{"formula": "Co/Si-terminated (110) face of CoSi₂ with one copper atom substituted at a top-layer cobalt site", "xc": "r2SCAN+rVV10 on rescaled rev-vdW-DF2 geometries", "remark": "the same calculation in rev-vdW-DF2 missed its lab check on pure metals", "substitution energy ΔE_sub (Cu source: solid Cu, Co sink: bulk ferromagnetic Co) [eV]": 0.45, "ΔE_seg (this site minus the equivalent site at 3.8 Å depth) [eV]": -0.79}
{"formula": "cubic BAs", "sg": "F-43m", "case": "Si on B's site, in its lowest form at each charge", "xc": "HSE06 hybrid DFT", "remark": "not checked against measurements", "elastic dipole P at charge +1, Fermi level at the valence band maximum, with Pij = P δij (positive for expansion of the host) [eV]": 12.7}
{"formula": "tBuOH adsorbed on bare Ir(111)", "case": "intact molecule, surface coverage 0.98 nm^-2", "xc": "r2SCAN+rVV10", "shortest bond from adsorbate O to surface Ir [Å]": 2.24, "largest change in carbon-oxygen bond length on adsorption [Å]": 0.042, "largest Δd(C-C) on adsorption [Å]": -0.013}
{"formula": "gaseous Mo(OH)2", "case": "name: dihydroxomolybdenum", "xc": "ωB97M-V//ωB97X-D3(BJ)", "remark": "the singlet is spin-contaminated, so the true gap may differ much", "E(singlet) − E(quintet) [eV]": 0.68}
{"formula": "amorphous-phase SiO₂", "case": "reaction Si-O + HCl → Si-Cl + H-O of one molecule with one Si-O bond, representative scissile bond of 1.61 Å, attacked Si center 4-fold coordinated by O, departing O 2-fold by Si with a bond angle of 158°", "xc": "r2SCAN on r2SCAN+rVV10 geometries", "remark": "not checked against measurements; a learned potential made the glass", "energy of the pre-reaction complex relative to the gas-phase molecule and the bare glass [eV]": 0.29}
{"formula": "amorphous Ta2O5 with 4.7 OH per nm²", "case": "tricarbonyl(trimethylenemethane)ruthenium adsorbed on a full inhibitor layer of acetylacetone (enol) (bound by Hacac + OH* → C5H7O2* + H2O; 3.1 per nm²), 1.27 nm² cell, gas at 10 Pa", "xc": "transition-state theory on rev-vdW-DF2//r2SCAN+rVV10", "remark": "not checked against measurements; one patch of a glass that a learned potential made; the slab has a lower form; with estimated vibrations", "base-10 logarithm of the equilibrium fractional coverage of the intact adsorbate at 250 °C, without reactions": -8.4}
{"formula": "gaseous Mg(NH2)(OiPr)⁺", "case": "doublet, cation of: amido(isopropoxo)magnesium", "xc": "ωB97X-D3(BJ)", "Hirshfeld partial charge on magnesium [e]": 0.94, "Hirshfeld charge on the NH2 ligand [e]": 0.35, "q_Hirshfeld(OiPr) [e]": -0.30, "Hirshfeld Nα − Nβ for the Mg atom": 0.03, "Hirshfeld spin population of the amido group": 0.96, "integrated Hirshfeld spin density on the isopropoxy group": 0.01}
{"formula": "Sr-substituted polar orthorhombic HfO₂ with Sr on 3.12% of cation sites and 1.56% of the O sites vacant to compensate it", "case": "unstressed, one Hf₃₁SrO₆₃ SQS, uniform polarization inversion, SA-type oxygen displacement across the cation planes, Pbcm structure on the path", "xc": "HSE06 on r2SCAN+rVV10 geometries", "remark": "not checked against measurements", "transition-state energy for polarization switching, relative to the initial polar state [meV per formula unit]": 190.7}